DFT results

ScAuPd4 (space group F-43m) (same cell size and shape as ErAuPd4) was studied in HISS, where its density of states within about 0.2 eV of the Fermi energy equals 0.455 states/eV per atom.
Within DFT-LDA, Co2PtPd (space group P4/nmm) (remark: without LO-TO splitting) is found to have a maximum zone-center phonon frequency (no LO-TO splitting) of 288 cm⁻¹.
Pb3AsClBr2 (space group P4/mmm) was studied in GGA-PBEsol, where its Hill-averaged Poisson ratio equals 0.294, its longitudinal sound velocity v_l (polycrystalline) equals 3.110 km/s, its S-wave velocity of the polycrystalline material equals 1.681 km/s and its Debye temperature Θ_D from the average sound velocity equals 176.8 K.
Cd3GeO4 (space group P1) (same cell size and shape as Hg3GeO4) was studied in r²SCAN (remark: doubtful: a label or description may not fit the structure that was computed), where its average distance from the Cd site to its first coordination shell equals 2.149 Å.
Within DFT-LDA, C6Cl4O2 (space group P21/c) ((001) biaxial strain, ε_∥ = +1.5%, ε_⊥ = 0) is found to have a calculated minimum direct band gap of 1.470 eV.
Within optB88-vdW, PdTaF6 (space group Fm-3m) (at 4 GPa) is found to have a calculated energy band gap of 0.00 eV.
Within vdW-DF-C09, Cu2MnF6 (space group C2/m) (remark: doubtful: it includes the strain energy of another functional's geometry) is found to have a ΔH_f of -1.90 eV per atom.
Sr2Ni4Mg3Zn3 (space group P6/mmm) was studied in OFR2, where its atomic volume equals 18.0 A^3/atom.
TlI-type SnS (biaxially strained by -2% in the (010) plane) was studied in mBJ, where its harmonic average of the effective mass of holes over crystal directions equals 0.150 mₑ. Measurements on unstrained SnS (orthorhombic, Pnma) find a hole mass of 0.95 m_e (density-of-states).
MnPtTe (space group R3m) was studied in HSE, where its calculated energy band gap equals 0.00 eV.
Within r²SCAN, Ta2WMo5 (space group I4/mmm) is found to have a bulk modulus of 263 GPa.
RhCo6Pt (space group P-6m2) was studied in HSE, where its magnetic moment per atom equals 1.69 μ_B/atom.